Simulation summary

When Au on Ga's site in wurtzite GaN (space group P63mc) (charge -2, no free-carrier scattering, 1e20 defects/cm³, 300 K, relaxation-time approximation) is calculated with PBEsol (partly with r2SCAN force constants) + T-matrix and Boltzmann transport (remark: the same calculation in r2SCAN missed its lab check on dopants that give free carriers; the defect's scattering is probably a little low; from a small supercell, whose images affect the defect strongly; rough, as an atom is too loosely held to be harmonic), the phonon frequency (below which 50% of the heat is carried) is 3.5 THz and the phonon mean free path (below which 50% of the heat is carried) is 98 nm.
When a Ba dopant on a C site (Ba_C) in 4H-carborundum (4H structure, defects on C(h) at 1 × 10²⁰ cm⁻³, charge +2, 2 unpaired spins, phonon scattering by carriers excluded, 300 K, BTE-RTA) is calculated with HSE06 (partly with r2SCAN force constants) + T-matrix and Boltzmann transport (remark: the same calculation in r2SCAN missed its lab check on dopants that give free carriers; the defect's scattering is probably a little low; leaves out scattering by the defect's spin or reorientation; from a small supercell, whose images affect the defect strongly), the phonon frequency (below which 50% of the heat is carried) is 4.7 THz and the phonon mean free path (below which 50% of the heat is carried) is 170 nm.